r2SCAN meta-GGA run on Ba2Bi2O5 in P2_1/c, #14 finished: minimum distance from Ba to its nearest neighbors = 2.580 angstrom, maximum first-shell Ba–neighbour separation r_max = 3.203 angstrom
HSE06 hybrid DFT run on ordered Ba1.5Sr0.5MgSi2O7 in Cm, #8 finished: minimum distance from Ba to its nearest neighbors = 2.647 angstrom, maximum first-shell Ba–neighbour separation r_max = 2.950 angstrom
r2SCAN meta-GGA run on Ba6Ni5O15 in R32, at 9 GPa (remark: doubtful: two programs disagree under PBEsol) finished: minimum distance from Ba to its nearest neighbors = 2.496 angstrom
r2SCAN meta-GGA run on Ba2CdN2 in I4/mmm (remark: doubtful) finished: minimum distance from Ba to its nearest neighbors = 2.611 angstrom, maximum first-shell Ba–neighbour separation r_max = 2.611 angstrom